Simulation summary

orthorhombic Zn3CdSe2STe (space group Pmm2, #25) by r²SCAN => mixing energy relative to Cd4Se2STe and Zn4Se2STe in the Pmm2 structure -0.218 meV/atom